Relaxed structures from a DFT study of an ordered monolayer of the alcohol C12H26O (R-OH → RO* + ½ H2, R = dodecyl) on bare Ag(111)

They can include metastable forms, forms that only their symmetry keeps from distorting, and reference structures, such as a clean host or a free molecule. Many lattices were held, and may come from another functional. Learned potentials proposed many of the starting structures, and made any amorphous part.

A slab (20 Ag, 24 C, 50 H and 2 O atoms), relaxed in rev-vdW-DF2 with the first 10 atoms held:
96
Lattice="-7.2064 2.4964 0 0 -4.9927 0 0 0 42" pbc="T T F"
Ag -2.882 -3.328 1
Ag 0 -3.328 1
Ag -4.324 -0.832 1
Ag -1.441 -0.832 1
Ag -5.765 1.664 1
Ag -1.441 -4.161 3.354
Ag -5.765 -1.664 3.354
Ag -2.883 -1.664 3.354
Ag 0 -1.664 3.354
Ag -4.324 0.832 3.354
Ag -4.345 -2.544 5.691
Ag -1.447 -2.521 5.737
Ag -5.784 -0.033 5.727
Ag -2.881 -0.05 5.717
Ag -0.022 -0.024 5.733
Ag -2.902 -3.464 8.013
Ag -4.43 -0.849 8.01
Ag -0.036 -3.311 8.116
Ag -1.39 -0.839 8.111
Ag -5.739 1.607 8.068
O -3.018 -1.76 9.483
O -6.963 -2.439 9.738
C -3.196 -1.717 10.886
H -4.212 0.186 10.997
H -2.443 0.292 11.08
C -6.925 2.362 11.148
H -4.101 -2.294 11.164
H -2.334 -2.216 11.373
C -3.312 -0.299 11.426
H -6.008 1.799 11.425
H -0.574 -0.768 11.464
H -0.649 -3.244 11.593
H -6.09 -0.701 11.622
C -6.962 -1.313 11.919
C -3.378 -0.334 12.952
H -4.35 -3.425 13.309
H -2.587 -3.35 13.33
H -4.245 -0.943 13.266
H -2.488 -0.876 13.329
C -6.987 -1.501 13.441
C -3.446 1.021 13.641
H -0.645 -4.628 13.722
H -6.092 -2.072 13.758
H -0.743 -2.118 13.923
H -6.189 0.452 13.933
C -7.045 -0.186 14.224
C -3.451 0.882 15.16
H -4.309 0.257 15.471
H -2.549 0.318 15.472
H -4.402 -2.223 15.611
H -2.641 -2.154 15.591
C -7.048 -0.369 15.745
C -3.494 -2.783 15.906
H -0.698 -3.5 16.04
H -6.145 -0.935 16.048
H -0.8 -0.985 16.239
H -6.246 1.586 16.221
C -7.097 0.947 16.525
C -3.469 -2.96 17.421
H -2.559 -3.525 17.705
H -4.319 1.397 17.732
H -4.422 -1.085 17.914
H -2.662 -1.007 17.88
C -7.074 0.761 18.045
C -3.509 -1.646 18.192
H -6.165 0.196 18.33
H -0.718 -2.372 18.353
H -6.264 -2.281 18.524
H -0.818 0.144 18.558
C -7.113 2.073 18.831
C -3.473 -1.842 19.706
H -4.321 -2.481 20.014
H -2.561 -2.411 19.977
H -4.424 0.026 20.225
H -2.665 0.108 20.176
C -7.077 1.872 20.348
C -3.507 -0.535 20.491
H -6.164 1.307 20.618
H -0.716 -1.268 20.653
H -6.271 -1.173 20.843
H -0.824 -3.749 20.892
C -7.114 -1.82 21.15
C -3.457 -0.738 22.005
H -4.3 -1.38 22.316
H -2.542 -1.302 22.263
H -2.643 -3.774 22.507
H -4.41 1.139 22.555
C -7.063 -2.038 22.664
C -3.491 0.575 22.781
H -6.149 -2.604 22.918
H -0.698 -0.186 22.97
H -6.244 -0.089 23.202
H -0.809 -2.665 23.27
C -7.092 -0.739 23.466
H -3.456 0.414 23.871
H -7.044 -0.93 24.55

A slab (20 Ag, 24 C, 50 H and 2 O atoms), relaxed in rev-vdW-DF2 with the first 10 atoms held:
96
Lattice="-7.2064 2.4964 0 0 -4.9927 0 0 0 42" pbc="T T F"
Ag -2.882 -3.328 1
Ag 0 -3.328 1
Ag -4.324 -0.832 1
Ag -1.441 -0.832 1
Ag -5.765 1.664 1
Ag -1.441 -4.161 3.354
Ag -5.765 -1.664 3.354
Ag -2.883 -1.664 3.354
Ag 0 -1.664 3.354
Ag -4.324 0.832 3.354
Ag -4.342 -2.528 5.703
Ag -1.444 -2.539 5.722
Ag -5.777 -0.029 5.75
Ag -2.905 -0.043 5.713
Ag -0.009 -0.025 5.708
Ag -2.922 -3.459 8.022
Ag -1.368 -0.818 8.009
Ag -0.08 -3.327 8.115
Ag -4.416 -0.863 8.075
Ag -5.768 1.571 8.069
O -2.823 -1.703 9.466
O -6.213 -2.002 9.745
C -2.942 -1.629 10.875
H -3.961 0.272 10.965
C -6.519 -2.323 11.096
H -2.192 0.39 11.06
H -3.83 -2.208 11.189
H -0.236 -0.441 11.159
H -2.057 -2.109 11.34
C -3.061 -0.206 11.401
H -5.705 -2.955 11.514
H -0.345 -2.998 11.592
H -5.797 -0.414 11.749
C -6.667 -1.065 11.947
C -3.134 -0.235 12.928
H -3.989 -0.864 13.237
H -4.155 -3.351 13.278
H -2.395 -3.231 13.313
H -2.235 -0.756 13.311
C -6.776 -1.327 13.453
C -3.24 1.119 13.617
H -0.444 -4.466 13.667
H -5.894 -1.905 13.789
H -0.571 -1.974 13.972
H -6.02 0.621 14.005
C -6.869 -0.036 14.272
C -3.255 0.981 15.136
H -4.103 0.339 15.441
H -2.344 0.438 15.456
H -4.251 -2.144 15.576
H -2.492 -2.035 15.565
C -6.883 -0.244 15.789
C -3.332 -2.683 15.878
H -0.528 -3.387 16.07
H -5.975 -0.802 16.09
H -0.661 -0.878 16.291
H -6.107 1.717 16.275
C -6.95 1.066 16.577
C -3.312 -2.85 17.394
H -4.154 -3.497 17.706
H -2.394 -3.398 17.686
H -2.537 -0.882 17.838
H -4.295 -0.987 17.869
C -6.927 0.881 18.096
C -3.374 -1.531 18.155
H -0.562 -2.264 18.402
H -6.01 0.33 18.382
H -0.698 -4.743 18.598
H -6.145 -2.149 18.564
C -6.985 2.195 18.876
C -3.338 -1.71 19.671
H -2.419 -2.262 19.95
H -4.179 -2.355 19.987
H -2.552 0.255 20.117
H -4.311 0.156 20.161
C -3.389 -0.392 20.439
C -6.947 2.006 20.394
H -0.579 -1.14 20.705
H -6.028 1.453 20.669
H -0.711 -3.618 20.91
H -6.159 -1.027 20.868
C -6.998 -1.677 21.18
C -3.342 -0.571 21.955
H -2.422 -1.121 22.226
H -4.18 -1.217 22.274
H -2.552 -3.588 22.424
H -4.319 1.302 22.478
C -6.954 -1.872 22.698
C -3.392 0.754 22.71
H -6.033 -2.422 22.967
H -0.583 -0.026 23.009
H -6.162 0.096 23.205
H -0.727 -2.502 23.262
C -7.004 -0.56 23.476
H -3.351 0.61 23.802
H -6.962 -0.729 24.564

A slab (20 Ag, 24 C, 50 H and 2 O atoms), relaxed in rev-vdW-DF2 with the first 10 atoms held:
96
Lattice="-7.2064 2.4964 0 0 -4.9927 0 0 0 42" pbc="T T F"
Ag -2.882 -3.328 1
Ag 0 -3.328 1
Ag -4.324 -0.832 1
Ag -1.441 -0.832 1
Ag -5.765 1.664 1
Ag -1.441 -4.161 3.354
Ag -5.765 -1.664 3.354
Ag -2.883 -1.664 3.354
Ag 0 -1.664 3.354
Ag -4.324 0.832 3.354
Ag -4.334 -2.524 5.723
Ag -1.442 -2.525 5.723
Ag -5.782 -0.03 5.716
Ag -2.892 -0.035 5.701
Ag -0.008 -0.027 5.725
Ag -2.973 -3.325 8.027
Ag -7.185 -0.867 8.065
Ag -4.283 -0.883 8.057
Ag -1.447 -0.929 8.065
Ag -5.798 1.664 8.072
O -1.578 -4.149 9.559
O -5.514 0.053 9.68
C -1.447 -3.745 10.919
H -0.961 -2.747 10.96
C -5.16 0.292 11.034
H -3.382 -0.935 11.088
H -4.599 1.246 11.113
H -6.861 -2.378 11.195
H -2.453 -3.635 11.373
H -4.866 -1.77 11.598
H -6.088 0.418 11.628
C -0.622 -4.741 11.715
C -4.318 -0.814 11.668
H -1.132 -0.729 11.694
C -4.018 -0.483 13.135
C -0.398 -4.292 13.159
H -7.064 -0.831 13.161
H -3.46 0.471 13.178
H -2.283 -1.761 13.406
H -5.862 1.967 13.508
H -1.374 -4.091 13.641
H -4.972 -0.291 13.661
H -3.807 -2.492 13.919
C -3.24 -1.543 13.916
H -0.174 -1.269 14.022
C -6.828 2.186 13.999
H -2.4 -0.159 15.347
C -6.574 -2.335 15.429
H -6.004 -1.387 15.404
C -2.971 -1.107 15.359
H -1.256 -2.377 15.729
H -3.933 -0.867 15.85
H -4.862 1.387 15.795
H -0.332 -4.589 15.914
H -2.793 -3.075 16.248
C -2.219 -2.13 16.212
H -6.398 0.695 16.32
C -5.822 1.639 16.283
C -1.964 -1.635 17.637
H -1.389 -0.691 17.595
C -5.56 -2.863 17.705
H -4.982 -1.92 17.664
H -0.255 -2.895 18.059
H -2.93 -1.376 18.111
H -3.855 0.86 18.11
H -6.523 -2.603 18.184
C -1.222 -2.633 18.527
H -1.796 -3.578 18.581
H -5.398 0.182 18.634
C -4.819 1.123 18.584
H -4.002 -2.401 19.941
C -0.978 -2.106 19.942
H -0.408 -1.159 19.882
C -4.572 -3.348 19.999
H -1.947 -1.841 20.406
H -6.47 -0.85 20.389
H -2.856 0.405 20.443
H -5.54 1.908 20.465
H -0.8 -4.029 20.922
C -0.233 -3.082 20.852
C -3.827 0.665 20.905
H -4.392 -0.284 20.968
H -3.041 -2.822 22.231
H -6.641 0.92 22.174
C -7.193 -0.033 22.258
C -3.587 1.213 22.312
H -0.954 -2.278 22.728
H -5.465 -1.286 22.702
H -1.855 -0.033 22.754
H -4.557 1.459 22.781
C -6.421 -0.992 23.162
C -2.811 0.257 23.216
H -6.993 -1.915 23.35
H -3.381 -0.667 23.404
H -6.195 -0.535 24.139
H -2.586 0.715 24.193

A slab (12 Ag, 12 C, 25 H and 1 O atoms), relaxed in rev-vdW-DF2 with the first 6 atoms held:
50
Lattice="-4.3238 2.4964 0 0 -4.9927 0 0 0 42" pbc="T T F"
Ag 0 -3.328 1
Ag -1.441 -0.832 1
Ag -2.882 1.664 1
Ag -2.883 -1.664 3.354
Ag 0 -1.664 3.354
Ag -1.441 0.832 3.354
Ag -4.317 -2.486 5.736
Ag -1.451 -2.507 5.736
Ag -2.872 -0.004 5.739
Ag -2.822 -3.298 8.103
Ag -4.32 -0.908 8.086
Ag -1.494 -0.804 8.068
O -0.037 -1.69 9.613
H -1.456 0.119 10.912
C -0.386 -1.742 10.989
H -1.275 -2.397 11.115
H -4.118 -2.229 11.524
C -0.702 -0.367 11.566
H -3.881 0.288 11.564
H -2.259 -3.547 12.988
H -2.153 -1.087 12.993
C -1.238 -0.462 12.997
H -0.509 -1.003 13.632
C -1.563 0.884 13.641
H -0.643 -3.494 13.702
H -3.187 -2.333 15.036
H -3.103 0.132 14.959
C -2.181 0.743 15.032
C -2.516 -2.915 15.697
H -1.495 0.17 15.685
H -1.592 -2.311 15.794
H -4.093 1.318 16.968
C -3.169 -3.072 17.07
H -4.173 -1.155 17.088
C -3.506 -1.744 17.747
H -2.501 1.333 17.73
H -2.582 -1.142 17.853
H -0.765 -0.012 19.009
C -4.162 -1.912 19.117
H -0.835 -2.488 19.153
C -0.166 -3.084 19.804
H -3.497 -2.509 19.77
H -3.564 0.011 19.907
H -1.743 -3.845 21.073
C -0.815 -3.252 21.179
H -1.817 -1.315 21.24
H -0.147 -3.849 21.826
C -1.131 -1.92 21.856
H -0.214 -1.326 22.006
H -1.603 -2.064 22.841

A slab (12 Ag, 12 C, 25 H and 1 O atoms), relaxed in rev-vdW-DF2 with the first 6 atoms held:
50
Lattice="-4.3238 2.4964 0 0 -4.9927 0 0 0 42" pbc="T T F"
Ag 0 -3.328 1
Ag -1.441 -0.832 1
Ag -2.882 1.664 1
Ag -2.883 -1.664 3.354
Ag 0 -1.664 3.354
Ag -1.441 0.832 3.354
Ag -1.469 -2.498 5.747
Ag -2.862 -0.001 5.742
Ag -0.001 -0.008 5.711
Ag -4.32 -0.845 7.989
Ag -2.846 -3.311 8.143
Ag -1.474 -0.806 8.119
O -4.314 1.62 9.846
H -0.391 -2.935 10.142
C -0.068 -2.008 10.702
H -2.257 0.198 10.678
H -0.875 -1.836 11.445
C -3.085 0.172 11.417
H -3.139 -0.873 11.776
H -2.724 -2.854 12.249
H -0.629 -4.186 12.594
C -2.774 1.09 12.595
C -1.474 0.713 13.301
H -3.61 1.043 13.319
H -1.512 -0.359 13.577
H -1.193 -2.38 14.304
C -1.201 -3.457 14.559
H -3.37 -1.155 14.552
C -4.212 -1.326 15.249
H -2.039 -3.59 15.271
H -4.204 -2.412 15.466
H -3.994 0.534 16.337
H -1.811 -0.697 16.546
C -3.972 -0.554 16.545
H -0.487 -3.237 17.243
C -2.654 -0.909 17.231
H -2.622 -2.001 17.416
H -2.472 0.924 18.369
H -0.281 -0.298 18.593
C -2.442 -0.169 18.551
H -3.293 -0.38 19.227
C -1.137 -0.53 19.256
H -1.101 -1.626 19.416
H -0.966 -3.719 20.434
C -0.95 0.18 20.597
H -3.101 -2.486 20.682
H -1.815 -0.041 21.248
C -3.98 2.284 21.307
H -3.963 1.203 21.525
H -3.86 -2.173 22.262

A slab (12 Ag, 12 C, 25 H and 1 O atoms), relaxed in rev-vdW-DF2 with the first 6 atoms held:
50
Lattice="-4.3238 2.4964 0 0 -4.9927 0 0 0 42" pbc="T T F"
Ag 0 -3.328 1
Ag -1.441 -0.832 1
Ag -2.882 1.664 1
Ag -2.883 -1.664 3.354
Ag 0 -1.664 3.354
Ag -1.441 0.832 3.354
Ag -4.318 -2.491 5.746
Ag -1.433 -2.492 5.746
Ag -2.88 -0.002 5.717
Ag -0.039 -3.353 8.107
Ag -2.879 -3.285 8.075
Ag -1.393 -0.862 8.091
O -2.832 0.023 9.648
H -3.664 -2.825 10.951
C -2.586 0.31 11.017
H -1.573 0.752 11.122
H -0.288 -1.693 11.585
H -2.587 -0.637 11.599
C -3.609 1.274 11.608
H -0.06 -3.961 13.029
H -2.236 -2.82 13.011
C -3.235 1.695 13.031
C -4.229 -2.343 13.687
H -3.123 0.794 13.667
H -0.894 -0.34 13.769
H -2.791 -1.368 14.974
H -0.617 -2.536 15.071
C -3.778 -1.864 15.067
C -0.435 -3.402 15.737
H -3.611 -2.739 15.725
H -1.418 -3.901 15.852
H -3.304 0.105 16.979
H -1.14 -1.087 17.116
C -4.281 -0.403 17.1
C -0.938 -1.949 17.782
H -4.087 -1.269 17.763
H -1.913 -2.461 17.912
H -3.8 1.572 19.003
C -0.447 -1.44 19.137
H -1.639 0.366 19.171
H -0.237 -2.303 19.798
C -1.428 -0.499 19.83
H -2.399 -1.016 19.963
H -4.297 -1.961 21.047
C -0.935 0.008 21.186
H -2.158 -3.18 21.25
H -0.713 -0.856 21.839
C -1.934 0.933 21.877
H -2.887 0.413 22.066
H -1.553 -3.695 22.844

A slab (28 Ag, 24 C, 50 H and 2 O atoms), relaxed in rev-vdW-DF2 with the first 14 atoms held:
104
Lattice="-10.089 -2.4964 0 0 -4.9927 0 0 0 42" pbc="T T F"
Ag -7.206 -5.825 1
Ag -4.324 -5.825 1
Ag -8.648 -3.328 1
Ag -5.765 -3.328 1
Ag -2.882 -3.328 1
Ag 0 -3.328 1
Ag -1.441 -0.832 1
Ag -8.648 -6.657 3.354
Ag -7.206 -4.161 3.354
Ag -4.324 -4.161 3.354
Ag -1.441 -4.161 3.354
Ag -5.765 -1.664 3.354
Ag -2.883 -1.664 3.354
Ag 0 -1.664 3.354
Ag -8.678 -4.998 5.745
Ag -5.802 -5.03 5.745
Ag -2.916 -5.018 5.722
Ag -7.254 -2.502 5.713
Ag -4.355 -2.512 5.692
Ag -1.462 -2.517 5.726
Ag -0.032 -0.015 5.74
Ag -2.946 -3.422 8.007
Ag -5.814 -3.345 8.03
Ag -7.195 -5.821 8.137
Ag -4.438 -5.83 8.096
Ag -8.659 -3.396 8.091
Ag -0.094 -3.304 8.1
Ag -1.405 -0.806 8.082
O -2.907 -1.74 9.553
O -8.715 -6.688 9.657
H -4.044 -3.907 10.52
C -2.969 -2.094 10.926
H -9.737 -3.694 11.028
H -5.083 -2.535 10.966
C -8.624 -6.852 11.066
C -4.127 -3.043 11.214
H -2.017 -2.583 11.22
H -7.639 -2.312 11.32
H -0.627 -4.761 11.413
H -3.068 -1.176 11.543
H -8.659 -5.856 11.56
C -9.739 -2.75 11.611
H -5.277 -5.348 12.2
C -4.146 -3.554 12.651
H -6.264 -4 12.777
C -5.297 -4.519 12.936
H -3.186 -4.064 12.865
H -0.655 -2.394 12.98
C -9.593 -3.069 13.105
H -8.613 -3.554 13.279
H -4.199 -2.702 13.355
H -1.595 -0.986 13.485
C -0.617 -1.489 13.619
H -9.578 -7.123 13.693
H -6.402 -1.88 13.966
C -5.24 -5.084 14.353
H -4.272 -5.606 14.494
H -7.35 -5.515 14.581
C -6.381 -6.04 14.695
H -1.642 -3.733 14.809
H -5.234 -4.248 15.08
C -0.478 -1.93 15.077
H -9.594 -4.938 15.217
H -2.581 -2.349 15.378
C -1.609 -2.869 15.504
H -0.454 -1.044 15.741
H -7.437 -3.401 15.788
C -6.265 -1.606 16.112
H -5.294 -2.132 16.216
H -8.367 -7.025 16.407
C -7.395 -2.557 16.504
H -2.675 -5.176 16.603
H -6.227 -5.759 16.834
C -1.5 -3.388 16.937
H -0.534 -3.915 17.065
H -3.61 -3.799 17.196
C -2.644 -4.33 17.318
H -1.473 -2.533 17.641
H -8.42 -4.895 17.658
C -7.244 -3.096 17.926
H -6.272 -3.622 18.012
H -9.341 -3.515 18.262
C -8.367 -4.037 18.356
H -3.724 -1.669 18.405
H -7.185 -2.246 18.633
C -2.545 -4.875 18.743
H -1.582 -0.418 18.865
H -4.658 -5.279 18.987
C -3.694 -5.812 19.116
H -9.396 -6.371 19.541
H -2.512 -4.03 19.458
C -8.206 -4.555 19.786
H -7.233 -5.074 19.874
C -9.334 -5.496 20.21
H -4.81 -3.146 20.214
H -0.221 -2.487 20.171
H -8.155 -3.696 20.48
C -3.602 -1.357 20.545
H -2.639 -1.888 20.669
C -4.756 -2.291 20.909
H -5.724 -1.764 20.855
H -9.192 -5.867 21.237
H -3.572 -5.499 21.251
H -4.65 -2.692 21.928

A slab (28 Ag, 24 C, 50 H and 2 O atoms), relaxed in rev-vdW-DF2 with the first 14 atoms held:
104
Lattice="-5.7651 -4.9927 0 1.4413 -7.4891 0 0 0 42" pbc="T T F"
Ag -4.324 -10.818 1
Ag -2.882 -8.321 1
Ag 0 -8.321 1
Ag -4.324 -5.825 1
Ag -1.441 -5.825 1
Ag -2.882 -3.328 1
Ag 0 -3.328 1
Ag -4.324 -9.153 3.354
Ag -1.441 -9.153 3.354
Ag -2.883 -6.657 3.354
Ag 0 -6.657 3.354
Ag -4.324 -4.161 3.354
Ag -1.441 -4.161 3.354
Ag 0 -1.664 3.354
Ag -2.922 -9.971 5.709
Ag -4.334 -7.464 5.712
Ag -1.462 -7.478 5.73
Ag 1.421 -7.477 5.739
Ag -2.904 -4.982 5.71
Ag -0.028 -4.996 5.728
Ag -1.469 -2.463 5.699
Ag -2.828 -3.259 7.984
Ag -0.021 -3.305 8.045
Ag -4.41 -10.762 8.105
Ag -2.973 -8.337 8.06
Ag 0.029 -8.313 8.112
Ag -4.347 -5.879 8.084
Ag -1.461 -5.76 8.09
O -1.553 -7.521 9.638
O -4.213 -4.112 9.55
H -1.812 -4.636 10.634
H -2.101 -2.884 10.644
C -3.87 -4.074 10.93
C -1.615 -7.565 11.059
C -2.381 -3.833 11.147
H 0.472 -8.007 11.271
H 0.088 -6.282 11.314
H -3.008 -10.757 11.428
H -1.968 -8.566 11.388
H -2.365 -6.829 11.423
H -4.165 -5.031 11.408
C -0.253 -7.272 11.676
H 0.12 -4.21 12.29
H -0.255 -2.485 12.357
C -1.978 -3.773 12.619
C -0.494 -3.46 12.826
H -2.223 -4.735 13.109
H -2.588 -3.007 13.137
C -0.227 -7.308 13.209
H -5.327 -5.247 13.309
H -4.268 -11.017 13.373
H -0.567 -8.299 13.567
H -0.949 -6.573 13.616
C 1.173 -7.014 13.749
H -3.752 -8.826 14.047
H -4.155 -7.106 14.129
C -0.104 -3.431 14.303
C -4.4 -8.093 14.568
H -0.343 -4.412 14.76
H -0.742 -2.695 14.831
H -3.747 -4.945 15.161
H -2.708 -10.72 15.252
C 1.34 -7.037 15.268
H 0.653 -6.308 15.738
C -4.421 -4.223 15.663
H -0.39 -0.54 15.666
H -1.946 -8.471 15.898
H -2.365 -6.756 15.994
C -4.075 -8.088 16.062
C -2.623 -7.753 16.403
H -4.327 -9.079 16.489
H -4.742 -7.367 16.574
H -2.01 -4.601 16.937
H -2.438 -2.893 17.05
C -4.131 -4.234 17.163
C -2.672 -3.891 17.471
H -4.375 -5.23 17.582
H -3.357 -11.006 17.678
H -0.232 -8.132 17.814
C -2.366 -7.775 17.91
H -0.672 -6.426 17.932
H -2.626 -8.776 18.306
C -0.932 -7.433 18.312
H -3.061 -7.07 18.405
H -0.202 -4.253 18.696
H -0.641 -2.547 18.802
C -2.323 -3.902 18.96
C -0.861 -3.543 19.235
H -2.542 -4.902 19.382
H -2.984 -3.196 19.499
C -0.705 -7.48 19.824
H 0.006 -0.343 19.759
H 0.999 -6.12 19.889
H -0.964 -8.488 20.197
C 0.729 -7.135 20.222
H -1.409 -6.786 20.32
H -4.121 -8.909 20.471
H -4.543 -7.188 20.588
C -0.493 -3.541 20.72
C -4.79 -8.191 20.973
H -0.722 -4.533 21.151
H 0.873 -7.179 21.314
H -1.141 -2.821 21.254
H -4.55 -8.204 22.047

A slab (28 Ag, 24 C, 50 H and 2 O atoms), relaxed in rev-vdW-DF2 with the first 14 atoms held:
104
Lattice="-10.089 -2.4964 0 0 -4.9927 0 0 0 42" pbc="T T F"
Ag -7.206 -5.825 1
Ag -4.324 -5.825 1
Ag -8.648 -3.328 1
Ag -5.765 -3.328 1
Ag -2.882 -3.328 1
Ag 0 -3.328 1
Ag -1.441 -0.832 1
Ag -8.648 -6.657 3.354
Ag -7.206 -4.161 3.354
Ag -4.324 -4.161 3.354
Ag -1.441 -4.161 3.354
Ag -5.765 -1.664 3.354
Ag -2.883 -1.664 3.354
Ag 0 -1.664 3.354
Ag -8.67 -5.02 5.69
Ag -5.787 -5.005 5.735
Ag -2.917 -4.999 5.727
Ag -7.228 -2.509 5.729
Ag -1.494 -2.509 5.725
Ag -0.042 -0.026 5.7
Ag -4.369 -2.513 5.779
Ag -8.705 -3.353 8.023
Ag -0.02 -3.359 8.041
Ag -7.272 -5.889 8.062
Ag -4.383 -5.856 8.098
Ag -2.892 -3.296 8.106
Ag -1.394 -0.879 8.091
Ag -5.793 -3.31 8.153
O -2.858 -5.035 9.636
O -6.654 -4.608 9.795
H -8.641 -6.251 10.494
H -8.472 -3.763 10.464
C -7.614 -4.393 10.819
H -3.835 -2.192 10.775
C -2.825 -5.312 11.035
H -4.903 -5.827 11.191
C -8.158 -5.716 11.342
H -1.833 -0.739 11.307
C -3.925 -1.297 11.428
H -7.299 -6.343 11.645
H -2.942 -4.362 11.601
H -7.141 -3.826 11.647
H -10.066 -5.068 12.146
H -9.945 -2.598 12.31
C -9.15 -5.585 12.497
H -5.045 -3.516 12.512
C -3.873 -1.743 12.89
C -9.521 -6.941 13.1
H -2.913 -2.259 13.086
H -5.986 -2.135 13.089
C -5.032 -2.677 13.237
H -8.718 -4.943 13.287
H -8.593 -2.45 13.437
H -3.892 -5.853 13.561
H -1.367 -3.927 13.927
H -6.209 -4.977 14.192
H -1.062 -1.426 14.201
C -0.406 -4.357 14.274
C -5.001 -3.242 14.655
H -4.059 -3.804 14.81
H -7.132 -3.591 14.787
C -6.192 -4.158 14.94
C -0.668 -0.712 14.947
H -0.009 -3.649 15.025
H -9.792 -3.633 15.291
H -4.985 -2.413 15.391
H -2.595 -5.201 15.789
H -7.405 -6.486 15.858
H -2.3 -2.687 16.079
C -1.629 -0.629 16.132
C -6.191 -4.758 16.344
H -5.251 -5.324 16.496
H -8.324 -5.109 16.481
C -7.382 -5.677 16.616
C -1.885 -1.973 16.814
H -1.233 -4.905 16.873
H -6.176 -3.942 17.094
H -0.919 -2.404 17.146
H -8.582 -3.027 17.579
H -3.786 -1.419 17.682
C -7.352 -6.289 18.016
H -3.591 -3.891 17.982
C -2.828 -1.867 18.012
H -6.411 -1.867 18.138
H -9.481 -6.633 18.206
C -8.538 -2.209 18.325
C -3.116 -3.199 18.702
H -2.405 -1.158 18.747
H -7.311 -5.477 18.768
H -2.161 -3.676 18.998
H -9.768 -4.522 19.318
C -8.482 -2.806 19.733
H -4.936 -2.522 19.651
H -7.544 -3.381 19.846
H -4.896 -5.046 19.87
C -4.01 -3.054 19.936
H -0.532 -0.629 20.014
C -9.68 -3.7 20.05
H -8.426 -6.977 20.471
C -4.371 -4.389 20.582
H -3.506 -2.406 20.676
H -3.468 -4.925 20.918
H -9.601 -4.151 21.052
H -5.024 -4.253 21.459
